DFT results

Formula, Space group, Method, Result
Y3GaO, Cmcm, r²SCAN, number of 4d electrons per yttrium atom in filled states 1.9; occupied Y 4d band center relative to the Fermi level -1.94 eV; number of 4s electrons per gallium atom in filled states 1.2; occupied Ga 4s band center relative to the Fermi level -6.21 eV; number of 4p electrons per gallium atom in filled states 2.5; occupied Ga 4p band center relative to the Fermi level -1.64 eV
CsPbCl5, Immm, r2SCAN+rVV10, atomic volume 31.1 Å³ per atom